DFT results

Sc6Pt5In in Cmmm by r2SCAN => ħω_p 4.72 eV, Fermi velocity vF (rms) 5.33 ×10⁵ m/s, figure of merit ρ0λ 12.4 ×10⁻¹⁶ Ω m², smallest intraband plasma frequency 4.42 eV, maximum plasma frequency 5.13 eV, resistivity × MFP along the best axis 10.6 ×10⁻¹⁶ Ω m²
lanthanum platinum antimonide LaPt2Sb2 in P4/nmm by r2SCAN => ħω_p 3.85 eV, Fermi velocity vF (rms) 6.55 ×10⁵ m/s, figure of merit ρ0λ 23.4 ×10⁻¹⁶ Ω m², smallest intraband plasma frequency 2.66 eV, maximum plasma frequency 4.33 eV, resistivity × MFP along the best axis 18.6 ×10⁻¹⁶ Ω m²
intermetallic WMoBe4 in P-3m1 by r2SCAN => ħω_p 3.59 eV, Fermi velocity vF (rms) 4.01 ×10⁵ m/s, figure of merit ρ0λ 16.8 ×10⁻¹⁶ Ω m², smallest intraband plasma frequency 3.20 eV, maximum plasma frequency 4.27 eV, resistivity × MFP along the best axis 12.4 ×10⁻¹⁶ Ω m²
intermetallic Nb3Pd2 in I4/mmm by r2SCAN => ħω_p 5.74 eV, Fermi velocity vF (rms) 5.12 ×10⁵ m/s, figure of merit ρ0λ 8.24 ×10⁻¹⁶ Ω m², smallest intraband plasma frequency 5.06 eV, maximum plasma frequency 6.05 eV, resistivity × MFP along the best axis 7.03 ×10⁻¹⁶ Ω m²